We ran PBEsol on an atomic C adsorbate on the (111)-oriented surface of Rh (rhodium) (No. 225) (unreconstructed vicinal (332) surface, B step (close-packed, triangular microfacet), 12.3 Å terraces, C at the step in an fcc hollow, one per 8.0 Å of step, bonded to 1 Rh at the step foot and 2 Rh of the terrace) and found that its z − z(unrelaxed step edge) is -0.96 angstrom, its lateral distance from the unrelaxed step edge (positive towards the lower terrace) is 2.23 angstrom and its minimum C-Rh distance is 1.93 angstrom. We ran r²SCAN on β-Ga₂O₃:Re (C2/m) with [Re] = 3.2×10²¹ cm⁻³ (8.33% of the Ga sites) (periodic neutral impurity centers, 6 O in the first coordination shell, pristine r2SCAN lattice vectors, non-SOC calculation) (remark: not checked against measurements; dopant states pin the Fermi level, so the carrier count is an estimate) and found that its Fermi level relative to the conduction band minimum in the rigid-band model of the undoped host with the same number of electrons is 0.659 eV and its rigid-band density of states at the Fermi level of the undoped host at the same electron concentration is 1.1e+21 per eV per cm³. When the B_Ga-Mn_Ga complex in GaN (gallium nitride) (charge 0, spin 2, about C1 symmetry, nucleus: Ga with 4 N at 1.92 to 1.95 Å, 3.2 Å from the atom with the most spin) is calculated with PBEsol on HSE06 geometries, the ⁶⁹Ga quadrupole coupling constant is 1.07 MHz and the local spin population from Voronoi analysis is 0.012 electrons. We ran ωB97X-D3(BJ) on the product complex of the gas-phase abstraction Ta(CH3O)5 + O → Ta(CH3O)4(HCHO) + OH (triplet) and found that its C-H internuclear distance for the bond broken in going from reactants to products is 2.54 angstrom, its MBO of the C–H bond that breaks in the reaction is 0.05, its O–H separation for the bond created by the reaction is 0.97 angstrom and its O-H Mayer bond order (bond formed by the reaction) is 0.93. When vacancy-mediated hafnium diffusion in Ni₂Al₃ (No. 164) (begun from Hf on an Ni site and an Ni vacancy, lowest pair configuration with Hf relocated to an Al site) is calculated with RPBE on r2SCAN geometries (remark: not checked against measurements; an upper bound; activation energies built on it missed their lab check), the E_m in the (001) plane is 2.12 eV, the upper bound on the migration barrier for three-dimensional diffusion is 2.27 eV and the highest saddle-point energy for solute jumps, relative to the most stable solute–vacancy pair is 1.54 eV. We ran HISS on a Ge dangling bond (backed by three Ge) with B in place of the Ge near the interface of HfO2 on Ge(001) (0.6 Å into the Ge from interface 2, the lower (001) face of Ge against HfO2) (remark: one site in one model; shallow levels aren't counted) and found that its equilibrium charge state at E_F = E_VBM of Ge is 0.00 e and its thermodynamically stable charge state for E_F at the Ge CBM is -1 e. When the reaction Ti(NMe2)4 → Ti(NMe2)3* + NMe2* (dissociative adsorption) on AlN(101̄0) clean surface (surface supercell of 0.93 nm²) is calculated with RPBE//r2SCAN+rVV10 (remark: r2SCAN+rVV10 missed its lab check on barriers; a lower path may exist; crowded by its periodic images), the E_a from the adsorbed state is 1.15 eV, the saddle-point energy relative to the separated reactants is -0.32 eV and the activation energy of the reverse reaction is 1.19 eV. We ran HSE06 (partly with r2SCAN force constants) + T-matrix and Boltzmann transport on C on O's site in alpha-Ga2O3 (R-3c) (charge -1, 1 unpaired electron, no free-carrier scattering, 1e20 defects/cm³, 300 K, relaxation-time approximation) (remark: the same calculation in r2SCAN missed its lab check on dopants that give free carriers; the defect's scattering is probably a little low; leaves out scattering by the defect's spin or reorientation; the change in the bonds probably reaches beyond the atoms calculated) and found that its phonon frequency at 50% cumulative lattice thermal conductivity is 2.5 THz and its MFP below which phonons contribute 50% of the lattice thermal conductivity is 58 nm. We ran TASK on an N vacancy near the interface of Si3N4 on the polar faces of GaN (6.0 Å into the GaN from interface 2, the N face, (000-1), of GaN against Si3N4, at a site bonded to 4 Ga) (remark: one site in one model; a metastable level in HSE06; the same calculation in HSE06 missed its lab check) and found that its +3/+2 CTL relative to the GaN VBM is 0.00 eV. We ran r2SCAN molecular dynamics on the Si primary knock-on atom (PKA) in SiO₂ (silica) (α-quartz type, 4-fold O coordination, 180 atoms per supercell, 0 K, knock-on about 3° off [112̄0], at 56° to the vector to a bonded atom, aimed 0.3 Å wide of the Si atom 4.9 Å downrange) (remark: this method missed its lab check in oxides; may depend on what counts as a vacant site) and found that its threshold displacement energy for Frenkel pair formation (not necessarily involving the struck atom) is 41.0 eV. We ran ωB97X-D3(BJ) on the gas-phase reaction Mo(cyclo[CH2CHCHCHCHCHCH])(CO)2 + Si(CH3)(OSiH3)3 → Mo(cyclo[CH2CHCHCHCHCHCH])(Si(OSiH3)3)(CH3)(CO)2 (second reactant: a molecular model of a methyl; surface modeled: a low-k organosilicate) (remark: the path may end in a higher isomer of the product) and found that its Si···C distance for the cleaved bond in the product is 4.36 angstrom, its Mayer's bond order for the ruptured silicon-carbon bond in the reaction product is 0.00, its distance between the newly bonded Mo and Si atoms in the product is 2.53 angstrom, its Mayer bond order between the newly bonded Mo and Si atoms in the product is 0.80, its distance between the newly bonded Mo and C atoms in the product is 2.27 angstrom and its Mayer bond order between the newly bonded Mo and C atoms in the product is 0.95. When the reaction Cu(py)* + pyridine(g) → Cu(py)2* (py = pyridine) at a top Cu atom (originally bonded to 3 I) on CuI(110) (1.52 nm² cell) is calculated with ωB97M-V//r2SCAN+rVV10 (remark: not checked against measurements; a state may be metastable; crowded by its periodic images; includes a rearrangement of the surface), the energy change on ligand uptake is -0.51 eV. We ran PBEsol on HSE06 geometries on the point defect Ru_Ge in rutile germanium dioxide (No. 136) (charge +1, spin 3/2, about D2h symmetry, nucleus: O with 2 Ge at 1.90 to 1.95 Å and 1 Ru at 1.91 Å, 1.91 Å from the atom with the most spin, mean of 4 alike) (remark: not a gapped ground state in this method) and found that its a_iso(¹⁷O) is -2.11 MHz, its uniaxial hyperfine constant b of the oxygen-17 nucleus (A∥ = a + 2b) is -6.39 MHz, its ¹⁷O C_Q is 5.96 MHz and its local spin population from Voronoi analysis is 0.165 electrons. When an O atom (bonded to 3 In and 1 Ga; 3.87 Å from the defect) at interstitial H (charge -1; as H on metal; nearest metals In at 1.8 Å, In at 2.0 Å, Zn at 2.4 Å, Zn at 2.7 Å and In at 3.2 Å) in non-crystalline In–Ga–Zn oxide with [In]:[Ga]:[Zn] = 2:1:2 is calculated with r²SCAN (remark: such values missed their lab check; a learned potential made the glass; usually not the lowest form at this charge), the ¹⁷O C_Q is 2.56 MHz and the EFG tensor asymmetry is 0.28. We ran r2SCAN+rVV10 on the etch step (*Si)2(*SiH)Si(OH) + OH(g) → Si-O-Si, with the radical bridging the two atoms whose bond has parted (OH• breaking the Si-Si back bond) on Si(100)-(2×1) passivated with one H per dimer atom (two per dimer) (cell area 1.18 nm²) and found that its zero-point vibrational energy correction to the reaction energy, separated reactants to product is 0.15 eV. When an N vacancy (charge +1; 4.3 Å into the amorphous Si3N4 from the interface; nearest its centre are Si at 1.6 Å, Si at 1.7 Å and Si at 2.6 Å) in a stack of Si(001) with an overlayer of Si₃N₄ is calculated with PBEsol on HSE06 geometries (remark: atoms' shifts narrowly missed their lab check; one small model of the interface), the defect-induced ΔE_B(N 1s) (initial state, one atom 2.9 Å from the defect center, 3rd highest of 4 distinct values there) is 0.37 eV, the defect-induced initial-state N 1s binding-energy shift for one atom 2.9 Å from the defect center (2nd highest value among 4 site types at that distance) is 0.51 eV, the defect-induced N 1s BE shift without final-state effects (one atom 2.9 Å from the defect center, maximum signed value of the 4 site types there) is 1.29 eV, the defect-induced initial-state ΔE_B(N 1s) for one atom at a distance of 3.0 Å from the defect center is 0.36 eV, the defect-induced initial-state ΔE_B(N 1s) for one atom at a distance of 3.1 Å from the defect center is 0.45 eV and the defect-induced Si 2p XPS binding energy shift in the initial-state approximation for the one atom of the lower-valued of 2 types located 3.3 Å from the center of the defect is 0.61 eV. When one impact of a neutral 50 eV Ar atom on unsupported ML h-BN (incident at 75° from the normal, on a line that passes 1.94 Å from N at the top and 1.56 Å from B at the top, slab at 0 K, depths below the host's highest atom, negative above it) is calculated with r2SCAN molecular dynamics (remark: one trajectory, not a mean), the projectile–nearest-atom separation at 25.9 fs is 2.72 angstrom, the projectile–nearest-atom separation at 30.1 fs is 2.59 angstrom, the projectile–nearest-atom separation at 51.5 fs is 2.18 angstrom, the projectile–nearest-atom separation at 69.1 fs is 2.39 angstrom, the projectile–nearest-atom separation at 95.5 fs is 3.11 angstrom and the projectile–nearest-atom separation at 117.4 fs is 3.88 angstrom. When the point defect Ti_Hf in HfSiO₄ (hafnium silicate) (No. 141) (charge -1, spin 1/2, about D2d symmetry, nucleus: Si with 4 O at 1.61 to 1.63 Å, 3.6 Å from the atom with the most spin, mean of 4 alike) is calculated with PBEsol on HSE06 geometries (remark: the isotropic part lacks core polarization), the isotropic hyperfine interaction with the ²⁹Si nucleus is 0.89 MHz and the axial spin-dipolar term b of the ²⁹Si A-tensor (A∥ = a_iso + 2b) is 0.35 MHz. When the removal of one surface atom as Ru(g) on N adsorbed on clean Ru(101̄0), coverage 8.7 nm⁻² (cell area 0.92 nm²) is calculated with rev-vdW-DF2//r2SCAN+rVV10 (remark: not checked against measurements; an upper bound; its electronic state is in doubt; r2SCAN+rVV10's magnetism here may be an artefact), the lowest removal energy found among the sites, with any ligands supplied by the surface is 8.14 eV. When an O atom (bonded to 1 In, 1 Ga and 2 Zn; to 1 Ga and 2 Zn without the defect; 3.84 Å from the defect) at an O vacancy (charge +2; the missing O was bonded to 1 Ga and 3 Zn; nearest metals Zn at 1.7 Å, Ga at 2.3 Å, Ga at 2.6 Å, Zn at 2.8 Å and Zn at 2.8 Å) in amorphous In-Ga-Zn oxide (In:Ga:Zn = 1:3:6) is calculated with r²SCAN (remark: such values missed their lab check; a learned potential made the glass; includes a lasting rearrangement of the glass), the ¹⁷O C_Q is 2.04 MHz and the EFG tensor asymmetry is 0.35. We ran LAK on r2SCAN geometries on an O atom (bonded to 1 Ga and 3 Zn; 2.92 Å from the defect) at interstitial H (charge +1; as a hydroxyl; nearest metals Ga at 2.5 Å, In at 2.5 Å, Ga at 2.8 Å, Zn at 2.9 Å and In at 2.9 Å) in non-crystalline In–Ga–Zn oxide with [In]:[Ga]:[Zn] = 2:1:3 (remark: such values missed their lab check; a learned potential made the glass) and found that its ¹⁷O C_Q is -2.63 MHz. We ran r2SCAN+rVV10 on EtSH adsorbed on β-Si3N4(0001) with 6.0 Cl and 6.0 NH per nm² (molecularly adsorbed at 0.67 per nm²) and found that its shortest adsorbate-surface H(ads)···Cl(surf) contact (non-bonded) is 2.90 angstrom. We ran PBEsol on rutile TiO₂ with 1 Ti replaced by Sb and 1 O by N in a supercell of 16 formula units (single-domain Cm phase, lowest-energy configuration sampled, clamped at its stress-free lattice, 0 K, parent rutile axes ordered a ≤ b) (remark: the same calculation in r2SCAN+rVV10 missed its lab check; functionals disagree on whether it's polar; the cell is polar, so this may be a frozen ferroelectric's response; undoped rutile TiO2 comes out much too soft) and found that its lowest principal static dielectric constant is 211, its middle eigenvalue of the static dielectric tensor is 235 and its static dielectric constant κ along the highest-permittivity principal axis is 424. When an O atom (bonded to 3 In and 1 Zn; 3.51 Å from the defect) at an O vacancy with one H 3.9 Å away (charge -1; as H on metal; the missing O was bonded to 2 In and 1 Ga; the metals nearest to the vacant site are In at 1.6 Å, In at 2.0 Å, In at 2.9 Å, In at 3.5 Å and Ga at 3.5 Å) in underdense amorphous InGaZnO₄ of density 5.24 g/cm³ is calculated with HSE06 on r2SCAN geometries (remark: such values missed their lab check; a learned potential made the glass; metals trap two of the electrons, and in HSE06 such forms are almost never as stable as charge +1), the ¹⁷O C_Q is 2.10 MHz.